First-principles data

- indium antimony telluride (space group P-3m1, No. 164): r2SCAN+rVV10 band centre from the Fermi level (filled shells, Sb 5p) -2.79 eV, electrons per atom (filled shells, Te 5s) 1.7, band centre from the Fermi level (filled shells, Te 5s) -11.57 eV, electrons per atom (filled shells, Te 5p) 4.2, band centre from the Fermi level (filled shells, Te 5p) -3.21 eV
- CuHgPdO4 (space group Imma, No. 74): r2SCAN+U magnetic moment 0.00 μB per atom
- Cs3Np2Cl9 (space group R-3c): r2SCAN+U volume 34.3 Å³ per atom
- SrAgZnGa2 (space group I-4m2): r2SCAN meta-GGA plasma frequency 5.66 eV, rms Fermi velocity 7.57 ×10⁵ m/s, resistivity times mean free path 12.6 ×10⁻¹⁶ Ω m², lowest plasma frequency 5.34 eV, highest plasma frequency 6.26 eV, resistivity times mean free path along best axis 11.9 ×10⁻¹⁶ Ω m²
- BaCa2Ga2Ge2 (space group Immm, No. 71): r2SCAN meta-GGA states at the Fermi level 0.26 per eV per atom
- ZrTiIr2 (space group Cmcm, No. 63): r2SCAN meta-GGA nearest neighbours (Ti–Ir) 2.58 Å, nearest neighbours (Zr–Ir) 2.76 Å
- La4Bi2AsP (space group P2/m): r2SCAN+rVV10 states at the Fermi level per eV per atom of its element (P 3p) 0.037
- Y3Ni7As4 (space group C2/m): r2SCAN meta-GGA mean Bader charge (Y) 1.70 e, mean Bader charge (Ni) -0.22 e, mean Bader charge (As) -0.88 e
- La3AuGe3 (space group Imm2, No. 44): r2SCAN meta-GGA nearest neighbours (Au–Ge) 2.50 Å, nearest neighbours (Ge–Ge) 2.63 Å, nearest neighbours (La–Ge) 3.17 Å, nearest neighbours (La–Au) 3.18 Å
- Mn6CoRu (space group Cmmm): r2SCAN meta-GGA elastic constant (C44) 74.5 GPa, elastic constant (C55) 126 GPa, elastic constant (C66) 123 GPa
- Sr2RhZn3 (space group Pmm2, No. 25): r2SCAN meta-GGA nearest neighbours (Rh–Zn) 2.47 Å, nearest neighbours (Zn–Zn) 2.55 Å, nearest neighbours (Sr–Rh) 3.25 Å, nearest neighbours (Sr–Zn) 3.25 Å
- SrAgZnGe2 (space group I-4m2, No. 119): r2SCAN meta-GGA shear modulus 38.6 GPa, Young's modulus 97.0 GPa, Poisson ratio 0.26, density 6.47 g/cm³, hydrostatic bulk modulus 66.1 GPa, universal anisotropy index 0.14
- Ca2AgAu4Ge3 (space group P-4m2, No. 115): r2SCAN meta-GGA interband ε2 (3 eV) 11, interband ε2 (5 eV) 6.8
- Sr2PdRhO6 (space group C2/m, No. 12): r2SCAN shifted to the HSE06 gap refractive index at 589 nm (at 25° from c) 3.94, refractive index at 589 nm (at 25° from b) 4.20, refractive index at 589 nm (nearly perpendicular to the bc plane) 4.46
- AgTeO3 (space group P2_1/c, No. 14): r2SCAN meta-GGA mean Bader charge (Ag) 0.69 e, mean Bader charge (Te) 2.89 e, mean Bader charge (O) -1.19 e
- CeSnOS2 (space group P4/nmm, No. 129), 119Sn Mössbauer spectrum: r2SCAN meta-GGA isomer shift against CaSnO3 or SnO2 (Sn) 3.01 mm/s